Simulation summary

indium monobromide (space group Fm-3m) by r2SCAN meta-GGA => mean high-frequency relative permittivity 5.861, direction-averaged n(0) 2.421, optical birefringence (extraordinary minus ordinary) 0.000 [expt.: InBr (Cmcm): electronic permittivity = 6.5]
Mg2SiTe3Se (space group Cm) by r2SCAN meta-GGA => mean high-frequency relative permittivity 5.486, direction-averaged n(0) 2.342
SrAl2SnO6 (space group R-3) by r2SCAN meta-GGA => mean high-frequency relative permittivity 2.942, direction-averaged n(0) 1.715, optical birefringence (extraordinary minus ordinary) -0.086
Cs2AuAs (space group Cmcm), -1.5% isotropic strain within the (001) plane by GGA-PBEsol (remark: doubtful) => mean high-frequency relative permittivity 7.627, direction-averaged n(0) 2.762
CsCaAt3 (space group P63/mmc) by GGA-PBEsol => mean high-frequency relative permittivity 4.111, direction-averaged n(0) 2.028, optical birefringence (extraordinary minus ordinary) -0.022
ordered Ga0.25Al0.75Sb0.25As0.75 (space group Pmm2) by r2SCAN meta-GGA (remark: doubtful) => mean high-frequency relative permittivity 9.580, direction-averaged n(0) 3.095
SrSnN2 (space group I-42d) by GGA-PBEsol (remark: doubtful) => mean high-frequency relative permittivity 6.535, direction-averaged n(0) 2.556
Ca2TeF2 (space group Fmmm) by r2SCAN meta-GGA => mean high-frequency relative permittivity 4.564, direction-averaged n(0) 2.136
Ba2OsO6 (space group P-3m1) by r2SCAN+D3(BJ)-ATM => mean high-frequency relative permittivity 5.427, direction-averaged n(0) 2.330
HgPb2ICl3 (space group Cm) by r2SCAN meta-GGA => mean high-frequency relative permittivity 4.263, direction-averaged n(0) 2.065
K2RbSc3Se6 (space group Cm) by AK13 => mean high-frequency relative permittivity 5.147, direction-averaged n(0) 2.269
Al5P2As2Sb (space group I-4m2) by GGA-PBEsol (remark: doubtful) => mean high-frequency relative permittivity 9.713, direction-averaged n(0) 3.116
ZrTi2Ni3Si3 (space group P3m1), (0001)-plane biaxial strain: +3%, cell clamped out of plane by GGA-PBEsol (remark: doubtful) => mean high-frequency relative permittivity 21.69, direction-averaged n(0) 4.657
ordered Cs0.5K0.5CaSb (space group P4mm) by GGA-PBEsol => mean high-frequency relative permittivity 6.388, direction-averaged n(0) 2.527
Cu2InBTe4 (space group I-4) by GGA-PBEsol (remark: doubtful) => mean high-frequency relative permittivity 13.29, direction-averaged n(0) 3.646
Na2HgBrCl3 (space group Amm2) by r2SCAN meta-GGA => mean high-frequency relative permittivity 3.072, direction-averaged n(0) 1.753